{"formula": "ringwoodite (Mg₂SiO₄)", "xc": "DFT-PBEsol", "calculated density [g/cm3]": 3.519, "average nearest-neighbor distance [angstrom]": 1.791, "lattice constant a [angstrom]": 8.099, "average distance from the Mg site to its 6 nearest neighbors [angstrom]": 2.068, "observed": "density = 3.56 g/cm³ (ringwoodite), a = 8.075 Å (ringwoodite (spinel), synthetic)"}
{"formula": "Au₇Fe", "sg": "Fm-3m", "xc": "PET-OMat-S (machine-learned potential)", "remark": "not the ground state; without LO-TO splitting", "highest Γ-point phonon frequency [cm⁻¹]": 149}
{"formula": "Al₄TiLa", "sg": "P6/mmm", "case": "under uniaxial strain of +4.5% in the [11-20] direction", "xc": "rev-vdW-DF2", "DOS near EF (about ±0.2 eV) [states/eV per atom]": 0.699, "energy relative to the unstrained structure [meV/atom]": 15.51, "uniaxial stress (+ tensile, − compressive) [GPa]": 5.408}
{"formula": "Cd2Mg2S3Te", "sg": "P3m1", "xc": "DFT-PBE", "single-crystal elastic constant C13 [GPa]": 32.36, "single-crystal elastic constant C33 [GPa]": 76.41, "single-crystal elastic constant C44 [GPa]": 13.79, "Poisson's ratio νH in the Hill approximation": 0.345, "speed of sound (longitudinal, polycrystalline) [km s⁻¹]": 4.240, "polycrystalline transverse sound velocity [km s⁻¹]": 2.063}